{"compound": "ZnRhNb2", "space_group": "P4/mmm", "method": "r²SCAN", "reflectivity for light of wavelength 450 nm [%]": 54, "reflectivity for light of wavelength 550 nm [%]": 63, "reflectivity for light of wavelength 633 nm [%]": 70, "reflectivity for light of wavelength 650 nm [%]": 71}
{"compound": "ScY2LaSe6", "space_group": "R3", "method": "HSE06", "calculated Eg [eV]": 2.72}
{"compound": "AmAl2Cl8", "space_group": "P2/c", "method": "r2SCAN+rVV10", "mean atomic volume [Å³/atom]": 26.8}
{"compound": "PaTbSr2P4", "space_group": "P2/m", "method": "r2SCAN+rVV10", "remark": "4f levels left out", "energy above the ground-state hull [meV atom⁻¹]": 10, "ρ [g/cm^3]": 5.57}
{"compound": "CuHfGe2", "space_group": "P4/nmm", "method": "r²SCAN", "compression modulus [GPa]": 131}
{"compound": "AlGa12Y4", "space_group": "Im-3m", "method": "r²SCAN", "plasma energy ħω_p [eV]": 4.80, "r.m.s. Fermi speed [×10⁵ m/s]": 6.61, "ρ·λ [×10⁻¹⁶ Ω m²]": 15.8}
{"compound": "Ra3Os2O9", "space_group": "R-3m", "method": "r²SCAN", "energy above the ground-state hull [meV atom⁻¹]": 0.0, "atomization energy per atom [eV/atom]": 5.35, "ρ [g/cm^3]": 9.66, "formation enthalpy with spin-orbit coupling [eV/atom]": -2.056}
{"compound": "W2EuFrO8", "space_group": "C2/c", "method": "r2SCAN+U", "magnetic moment per atom [Bohr magnetons per atom]": 0.50}
{"compound": "Cr6GaAl", "space_group": "Pm-3", "method": "r²SCAN", "size of the Ga NMR quadrupolar coupling CQ [MHz]": 11.1, "highest-frequency Ga NQR line [MHz]": 5.57, "electric field gradient (EFG) Vzz at aluminum nuclei [×10²¹ V/m²]": 0.77, "EFG asymmetry parameter η at the Al site": 0.00, "size of the Al NMR quadrupolar coupling CQ [MHz]": 2.73, "highest-frequency Al NQR line [MHz]": 0.819}
{"compound": "CrTl2Br4", "space_group": "I4/mmm", "method": "r2SCAN+U+rVV10", "ε1 at 633 nm": 4.6, "imaginary part of the dielectric function at 633 nm": 0.27}
{"compound": "SnY2Rb2O6", "space_group": "C2/m", "method": "r2SCAN with spin–orbit coupling", "magnitude of the valence-band spin splitting [meV]": 0.00, "coefficient α of the SOC-induced valence-band spin splitting [eV Å]": 0.00, "CB spin splitting [meV]": 0.00, "spin-splitting coefficient αCB [eV Å]": 0.00}
{"compound": "PdAg2BaF6", "space_group": "C2/m", "method": "r²SCAN", "conduction-band effective mass along b [m0]": 1.8, "conduction-band effective mass along c [m0]": 2.2}
{"compound": "double perovskite strontium iron niobate", "space_group": "I4/m", "method": "HSE06", "calculated Eg [eV]": 3.55, "experimental value": "Sr2FeNbO6 (cubic double perovskite, Fm-3m): band gap 2.06 eV"}
{"compound": "CeLa3Rb4Se8", "space_group": "R-3m", "method": "r2SCAN+rVV10", "average electron effective mass [m0]": 14.00}
{"compound": "Ni4YP3", "space_group": "P4/mmm", "method": "r²SCAN", "plasma energy ħω_p [eV]": 4.84, "r.m.s. Fermi speed [×10⁵ m/s]": 4.54, "ρ·λ [×10⁻¹⁶ Ω m²]": 9.95, "ħω_p,min [eV]": 4.57, "ωp,max [eV]": 4.97, "ρ0λ along the best axis [×10⁻¹⁶ Ω m²]": 9.42}
{"compound": "Y6CoSn2", "space_group": "Imm2", "method": "r²SCAN", "magnetisation μ0M [T]": 0.10, "degree of spin polarisation at the Fermi energy [%]": 65}